First-principles data

* TiNbNi2Zn2(10-10) (space group P-3m1), 14.7 Å thin film: HSE12 theoretical band gap E_g 0.00 eV
* cesium hexafluorobromate(V) (space group R-3m): HSE theoretical band gap E_g 5.42 eV
* Au3Cu2, (001) surface slab, film thickness ca. 13 Å, Miller indices {111} in the underlying tetragonal lattice, Pd substitution at the outermost Au positions: HSE theoretical band gap E_g 0.00 eV
* CuBiTe3 (space group Cmc21): PBE0-1/3 theoretical band gap E_g 1.65 eV
* YCuS2(100) (space group Pnma), 13.3 Å thin film: HSE theoretical band gap E_g 2.89 eV
* Zr3NbTe8 (space group R-3m): r2SCAN+D3(BJ) theoretical band gap E_g 0.00 eV
* HfSSe (space group Cm), freestanding sheet, N = 2 layers: HSE06+D3 theoretical band gap E_g 1.47 eV
* Au2Zn2In(100) (space group P4/mbm), 7.8 Å thin film: HISS+SOC theoretical band gap E_g 0.00 eV